Ir5Al6 in Immm, (001) surface, 19.0 Å film; HSE (remark: doubtful: it includes the strain energy of another functional's geometry); surface energy per unit area 1.99 J m-2
Ag2Sn in I4/mmm, (100)-oriented surface, d_slab = 9.1 Å; vdW-DF-cx (remark: doubtful: it includes the strain energy of another functional's geometry); surface energy per unit area 0.91 J m-2